Calculated properties

Calculations on ZrIrSi (Pnma) with DFT (r2SCAN) yield a plasma energy ħω_p of 2.88 eV, an rms electron group velocity at EF of 3.02 ×10⁵ m/s, a product of electrical resistivity ρ and carrier mean free path λ of 18.8 ×10⁻¹⁶ Ω m², a minimum plasma frequency of 2.38 eV, an ωp,max of 3.32 eV and a ρλ along the most favorable axis of 15.3 ×10⁻¹⁶ Ω m².

Calculations on Zr2Ru3In (P4/mmm) with DFT (r2SCAN) yield a plasma energy ħω_p of 4.58 eV, an rms electron group velocity at EF of 5.80 ×10⁵ m/s, a product of electrical resistivity ρ and carrier mean free path λ of 15.1 ×10⁻¹⁶ Ω m², a minimum plasma frequency of 4.50 eV, an ωp,max of 4.62 eV and a ρλ along the most favorable axis of 14.4 ×10⁻¹⁶ Ω m².